Computed values

1. AgCuAu2Sn2 (space group Immm), -1.5% uniaxial strain along [001]: PBE DOS within ~0.2 eV of EF 0.339 states/eV per atom
2. BiO6Ru2Ti (space group R3), +1% biaxial strain in the (11-20) plane: vdW-DF-cx DOS within ~0.2 eV of EF 0.529 states/eV per atom, spin polarization near EF -51.15 %, largest local spin magnetic moment μ_spin 0.443 Bohr magnetons
3. BeHg2 (space group Amm2), on the lattice of BeZn2: PBE DOS within ~0.2 eV of EF 0.191 states/eV per atom
4. C3GeSn4 (space group P3m1), -0.75% uniaxial strain along [0001]: LDA DOS within ~0.2 eV of EF 0.209 states/eV per atom
5. Cl6Cs2CuDy (space group Fm-3m): PBEsol DOS within ~0.2 eV of EF 0.773 states/eV per atom, spin polarization near EF -99.92 %, largest local spin magnetic moment μ_spin 4.662 Bohr magnetons
6. HfIn2Si2Ta (space group P-3m1), on the lattice of In2HfZrSi2: PBE DOS within ~0.2 eV of EF 0.609 states/eV per atom
7. BaZrTe6 (space group Amm2), -0.75% biaxial strain in the (001) plane: PBE+D3(BJ) (remark: doubtful) DOS within ~0.2 eV of EF 0.343 states/eV per atom
8. AlNi3 (space group Fm-3m): WC DOS within ~0.2 eV of EF 0.712 states/eV per atom, mean Fermi speed 3.092 10⁵ m/s